Calculations on a neutral Ag-on-Al antisite (Ag_Al) in MgAg6Al [P4/mmm, no. 123] (32-atom cell, chemical potentials of the pure elements) with hybrid DFT (HSE06) (remark: doubtful: it includes the strain energy of another functional's geometry) yield a formation energy E_f of 0.26 eV.

Calculations on a two-dimensional crystal of MnC2O6 [R-3, no. 148] (2 monolayers) with rVV10 yield a theoretical electronic band gap of 1.53 eV.

Calculations on Ta2Nb2C3 [R-3m, no. 166] with PET-OMAD-S (machine-learned potential) yield a formation energy of -0.62 eV per atom.

Calculations on the (001) surface of YPdAl [Pnma, no. 62] (slab thickness = 15.3 Å) with DFT (PBEsol) yield a theoretical electronic band gap of 0.00 eV.

Calculations on the (001) surface of InAs [P42/mnm] (4.3 Å film) with WC (remark: doubtful: it includes the strain energy of another functional's geometry) yield an E_surf of 0.45 J/m^2. In experiments on InAs (F-43m), the surface energy is 0.43 J/m² (single crystal, (110) face, indentation).

With rVV10, we obtain for a two-dimensional crystal of TiVPtSe6 [Cm, no. 8] (2 monolayers) a largest atomic spin magnetic moment of 1.088 μB.

Calculations on Se substituting for Te (site 3 of 3) in Sc5GeTe5 [P-1] (1 in 15) with hybrid DFT (HSE06) yield a substitutional energy of -0.71 eV.

Calculations on CoRhZnB [P2_1, no. 4] with PET-OMat-S (machine-learned potential) yield a cell volume per atom of 11.3 Å³ per atom.

With hybrid DFT (HSE06), we obtain for Ca4PoTe3 [Pm-3m, no. 221] a θD from the mean sound velocity of 235.0 K.

With DFT (r2SCAN), we obtain for Cu2PdSiTe4 [I-42m] an average DOS within approximately ±0.4 eV of the Fermi level of 0.522 states/eV per atom.

Calculations on the (001) surface of HfMoGe [Pnma, no. 62] (slab thickness = 4.1 Å) with DFT (r2SCAN) yield an E_surf of 2.34 J/m^2.

Calculations on TaW3 [Immm, no. 71] with HISS yield a theoretical electronic band gap of 0.00 eV.

With MACE-MPA-0 (machine-learned potential), we obtain for the (010) surface of SrAu2Sn2 [P21/m] (6.9 Å film) an E_surf of 0.55 J/m^2.

With DFT (r2SCAN), we obtain for the (11-20) surface of BaPdCuGa [R3m, no. 160] (slab thickness = 8.7 Å) an E_surf of 0.85 J/m^2.

With DFT (r2SCAN), we obtain for the (11-20) surface of FePt2Ni2 [R3m, no. 160] (slab thickness = 8.0 Å) a ⟨dNN⟩ of 2.492 angstrom, a geometric slab thickness excluding atomic radii of 6.690 angstrom and a shortest interatomic distance d_min of 2.334 angstrom.

With hybrid DFT (HSE06), we obtain for In2STe2 [Imm2, no. 44] a lattice constant a of 4.396 angstrom, a cell parameter along the b axis of 12.75 angstrom, a c of 6.137 angstrom, a density ρ of 4.992 g/cm3, a ⟨dNN⟩ of 2.575 angstrom and a shortest interatomic distance d_min of 2.414 angstrom.

With PET-OMat-S (machine-learned potential), we obtain for a neutral Sb-on-Pd antisite (Sb_Pd) (next to 2 Mg, 7 Pd and 3 Sb) in MgPd4Sb [C2/m, no. 12] (36-atom cell, chemical potentials of the pure elements) a formation energy E_f of 0.52 eV.

Calculations on Ti3Mo2Al2C3 [R3m, no. 160] with DFT (r2SCAN) yield a lattice constant a of 3.037 angstrom and a c of 48.07 angstrom.

Calculations on a neutral As-on-Ca antisite (As_Ca) in Ca2Pd3AgAs4 [P-4m2, no. 115] (40 atoms/cell) with DFT (r2SCAN) yield an average displacement of first-nearest-neighbor atoms away from the defect site of -0.004 angstrom and a maximum change in position of a host atom of 0.158 angstrom.

With DFT (r2SCAN), we obtain for Na at the Mg position (Na_Mg) in chalcopyrite MgSiP2 (site fraction 1/16) a lattice constant a of 5.764 angstrom, a c of 10.08 angstrom, a ⟨dNN⟩ (dopant site, 4-fold coordination) of 2.682 angstrom and a volume change per atom of 0.401 %.

Calculations on 4Ha-NbSe2 with HSE06+D3(BJ) yield an average DOS within approximately ±0.4 eV of the Fermi level of 0.619 states/eV per atom.

Calculations on BaLa4FeCu4O13 [P4/m, no. 83] with r²SCAN+rVV10 yield an average DOS within approximately ±0.4 eV of the Fermi level of 0.155 states/eV per atom, a spin polarization around the Fermi energy of -3.98 % and a largest atomic spin magnetic moment of 3.804 μB.

With rVV10, we obtain for Pt2PdTe6 [P-31m, no. 162] an average DOS within approximately ±0.4 eV of the Fermi level of 0.426 states/eV per atom.

Calculations on Nb at the Ti position (Nb_Ti) in TiSiO4 [F-43m, no. 216] (site fraction 1/4) with WC yield a theoretical maximum gap around the Fermi energy of 3.917 eV and a theoretical energy separation between the highest filled and lowest empty states of 0.000 eV.